Calculations on a S$_\text{N}$ center (4-fold site) in LaN$_2$OTa (Pmc2$_1$) (1-in-16 replacement) with r2SCAN yield a cell length a of 8.349 Å, a b of 5.715 Å, a lattice parameter c of 5.708 Å, an avg. dopant–NN distance (2 neighbors) of 2.395 Å and a volumetric strain based on volume per atom of 2.185 %.

Calculations on Ge2STe (Cc) with PBEsol yield a cell length a of 8.434 Å, a b of 7.969 Å and a lattice parameter c of 6.899 Å.

Calculations on Hg substituting for Au in K4AuCuAs2 (C2/m) (1 in 4) with r2SCAN yield a cell length a of 7.747 Å, a b of 9.973 Å, a lattice parameter c of 5.931 Å, an avg. dopant–NN distance (2 neighbors) of 2.651 Å and a volumetric strain based on volume per atom of 0.731 %.

With PBEsol, we obtain for Ru substituting for Co in Mn3Co (Pm-3m) (1 in 8) (remark: doubtful) a cell length a of 3.455 Å, an avg. dopant–NN distance (12 neighbors) of 2.495 Å and a volumetric strain based on volume per atom of 1.318 %.

Calculations on InSe$_3$Y (R3c) with HSE06 yield a cell length a of 7.080 Å and a lattice parameter c of 18.87 Å.

Calculations on Hf$_3$Se$_7$TeZr (P3m1) with r²SCAN+D3(BJ) yield a cell length a of 3.774 Å and a lattice parameter c of 25.13 Å.

Calculations on MoS$_8$WZr$_2$ (Pmm2) with r²SCAN+D3(BJ) yield a cell length a of 3.330 Å, a b of 12.23 Å and a lattice parameter c of 5.896 Å.

Calculations on MoSi$_6$Zr$_2$ (C222) with r2SCAN yield a cell length a of 4.850 Å, a b of 8.537 Å, a lattice parameter c of 6.696 Å, a volumetric mass density of 5.354 g/cm3, a mean nearest-neighbour (NN) spacing of 2.584 Å and a shortest interatomic contact of 2.557 Å.